Simulation summary

| Compound | Symmetry | Case | Method | Defect formation enthalpy ΔH$_f$ [eV] |
|---|---|---|---|---|
| 2H-MoS2 | P63/mmc | neutral S vacancy, under +0.75% of biaxial strain in the (0001) plane, 24-atom cell, Mo-rich | LDA | 1.98 |